DFT results

| Crystal | Space group | Case | Method | Remark | Theoretical bandgap [eV] |
|---|---|---|---|---|---|
| BaCaGe6Ir2 | Amm2, orthorhombic | at 6 gigapascals | HSE06 | - | 0.00 |
| AgAl2CuS4 | I-42m, tetragonal | - | LDA | - | 1.32 |
| Mo3S2Se6Ti | P3m1, trigonal | (0001) biaxial strain, ε = -4.5% | sX-LDA | - | 0.00 |
| SnAs | C2/m | - | r2SCAN+rVV10 | - | 0.25 |
| AsMg2PRb2 | P4mm, tetragonal | - | mBEEF | - | 2.07 |
| BaYAuTe3 | Cmcm | on the lattice of BaLaAuTe3 | r2SCAN | - | 1.07 |
| ordered Sn0.4Si0.3Ge0.3 | Cm, monoclinic | - | r2SCANh | doubtful | 0.64 |
| As3B4GaPSb | P1, triclinic | -1.6% axial strain in the [100] direction | B1WC | - | 1.60 |
| ordered In2S0.5Se0.5 | C2/m, monoclinic | (001) biaxial strain, ε = -1% | r2SCAN | - | 0.00 |
| BGaLi2Te4 | I-4, tetragonal | - | PBEsol0 | - | 2.89 |
| Sc2Br4ICl | Cm | - | LDA | - | 2.50 |
| Al3Co | Cmcm, orthorhombic | constrained to the AgAl3 lattice | HSE06 | - | 0.00 |